Calculated properties

compound  space group  case  theory  result
Ti4Sb7Se17  P3  -  r2SCAN+D4  interlayer sliding barrier 0.87 meV/Å^2; interlayer sliding barrier (at the harder gap if there are two) 0.87 meV/Å^2
Mg₃Mo₂Al₁₈  Fd-3m  -  r²SCAN  majority-minus-minority spin polarisation of the current 0.00 %; minimum plasma frequency over all directions 1.85 eV; maximum plasma frequency over all directions 1.85 eV; ρλ product 43.6 10⁻¹⁶ Ω m²; ρ × λ (best axis) 43.6 10⁻¹⁶ Ω m²; ρλ along the worst axis 43.6 10⁻¹⁶ Ω m²
MAX-phase Zr₂InN  -  (10-10) facet  r²SCAN  H₂ adsorption energy ΔE_ads in the molecular state from r2SCAN -0.23 eV
Mg3W4(OH)S8Cl5  P3  -  r²SCAN  total magnetic moment per atom 0.00 μB/atom
Li₂CuZn  Fm-3m  (111) facet  r²SCAN  E_vac − EF 3.31 eV
Pd₂Al  I4/mmm  -  r²SCAN  formation energy from the elements -0.80 eV atom⁻¹
NiIr  Pnma  (114) facet  r²SCAN  surface energy σ 2.42 J m-2
SnGe₂  P-3m1  (10-14) facet  r²SCAN  E_vac − EF 4.56 eV
Ti₃ON  R3c  -  r2SCAN+rVV10  theoretical density 5.22 g/cc; energy above the lowest-energy combination of other phases 47 meV per atom; cohesive energy per atom 6.49 eV atom⁻¹; density of states at the Fermi level 0.58 per eV per atom
MgBeSi2N4  Pc  -  r2SCAN+rVV10  theoretical density 3.20 g/cc; energy above the lowest-energy combination of other phases 43 meV per atom; cohesive energy per atom 5.71 eV atom⁻¹
(H3O)HgF3  R-3  (0001) surface  HSE06, as a correction to r2SCAN+rVV10  ionization energy I from DFT-HSE06 9.22 eV; HSE06 electron affinity of the most stable surface 4.90 eV
Na2InGaSe4  P2/m  elements: Ga and Na  HSE06  energy cost of the most favourable interchange of one gallium atom and one sodium atom 0.70 eV
MoGeSi  P4/nmm  -  r²SCAN  formation energy from the elements -0.31 eV atom⁻¹
RbKHfO₂(O₂)  P2₁/c  -  HSE06  calculated lowest direct bandgap 5.47 eV; calculated Eg (with SOC) 5.46 eV
AgSbTe₂ (silver antimony ditelluride)  R3m  -  r2SCAN+rVV10  G 8 GPa; elastic modulus 23 GPa
RhIrSb  Pnma  -  r²SCAN  theoretical density 14.09 g/cc; energy above the lowest-energy combination of other phases 236 meV per atom; cohesive energy per atom 5.15 eV atom⁻¹; density of states at the Fermi level 0.57 per eV per atom